Formula & Symmetry & System & Theory & Remark & Result \\
\hline
MnFe & P4/mmm & - & DFT (PBEsol) & doubtful & D(E) averaged from about 0.2 eV below to about 0.2 eV above EF 1.460 states/eV per atom; average electron speed at the Fermi level 3.315 10⁵ m/s; unscreened plasma energy averaged over polarisation directions 7.052 eV; ħω_p,ab 7.059 eV; Drude ħω_p (c-axis component) 7.037 eV; product of resistivity and electron mean free path, averaged over directions 4.292 10⁻¹⁶ Ω m² \\
SnSi3CGe3 & Cm & -0.75% isotropic strain within the (010) plane & DFT (PBEsol) & - & D(E) averaged from about 0.2 eV below to about 0.2 eV above EF 0.179 states/eV per atom; energy difference ΔE with respect to the unstrained lattice 1.067 meV/atom; direction-averaged in-plane stress σip (positive for tension) -1.159 GPa \\